DFT results

Y3Cu2Ag in P4/mmm by r2SCAN → nearest-neighbour bond length d(Y–Cu) 3.00 Å, nearest-neighbour bond length d(Y–Ag) 3.12 Å
Rb4PmAc3O8 in #166 by r2SCAN → nearest-neighbour bond length d(Pm–O) 2.44 Å, nearest-neighbour bond length d(Ac–O) 2.52 Å, nearest-neighbour bond length d(Rb–O) 3.00 Å
NaWCl6 in #15 by r2SCAN+U+rVV10 → nearest-neighbour bond length d(W–Cl) 2.30 Å, nearest-neighbour bond length d(Na–Cl) 2.93 Å
PuTc2Ge2C in #123 by r2SCAN → nearest-neighbour bond length d(Tc–C) 2.08 Å, distance between nearest germanium atoms 2.41 Å, nearest-neighbour bond length d(Pu–C) 2.72 Å
Cs3Ba2USe6 in C2/m by r2SCAN+rVV10 → nearest-neighbour bond length d(U–Se) 2.79 Å, nearest-neighbour bond length d(Ba–Se) 3.25 Å, nearest-neighbour bond length d(Cs–Se) 3.54 Å
Y11Cu4In9 in Cmmm by r2SCAN → nearest-neighbour bond length d(Y–Cu) 2.85 Å, nearest-neighbour bond length d(Cu–In) 2.99 Å, nearest-neighbour bond length d(Y–In) 3.17 Å
Zr3Ag2 in #139 by r2SCAN → nearest-neighbour bond length d(Zr–Ag) 3.02 Å
HfPdAg in #63 by r2SCAN → nearest-neighbour bond length d(Hf–Pd) 2.75 Å, distance between nearest silver atoms 2.77 Å
Ba4Nb3O12 in #186 by r2SCAN → nearest-neighbour bond length d(Nb–O) 1.85 Å, nearest-neighbour bond length d(Ba–O) 2.72 Å
V3Ni12Zn in P4/mmm by r2SCAN → nearest-neighbour bond length d(V–Ni) 2.40 Å, distance between nearest nickel atoms 2.46 Å, nearest-neighbour bond length d(Ni–Zn) 2.49 Å
Pd4PtAu7 in #164 by r2SCAN → nearest-neighbour bond length d(Pd–Au) 2.82 Å, distance between nearest platinum atoms 2.86 Å
InRh4Se8 in #216 by r2SCAN → nearest-neighbour bond length d(Rh–Se) 2.46 Å, nearest-neighbour bond length d(In–Se) 2.59 Å